DFT results

MnFe2Ni (space group P4mm), (110) face, 3.4 Å thick film by PBEsol+SOC => work function 4.59 eV
SrAu2Zn2 (space group I4/mmm), (100) face, 6.3 Å thick film by DFT-PBEsol => work function 3.69 eV
WReS3Se (space group Cm), two-dimensional (2D) nanosheet, 3 layers thick by DFT (LDA) (remark: doubtful) => work function 4.22 eV
PdCu2 (space group I4/mmm), (001) face, 4.5 Å thick film by DFT-r2SCAN (remark: doubtful) => work function 4.46 eV